First-principles data

Cu75Ni17B8 metallic glass | r2SCAN (remark: a learned potential made the glass) | gravimetric density: 8.744 g/cm^3 | mean coordination: 12.0 | mean bond length: 2.484 Å | energy of formation from the elements: 0.0826 eV atom⁻¹